Calculated properties

According to WC, LiAgAlGaS4 (I-4) (remark: doubtful: it includes the strain energy of another functional's geometry) has a mixing enthalpy with respect to I-4 LiAgAl2S4 and I-4 LiAgGa2S4 of 2.730 meV atom⁻¹.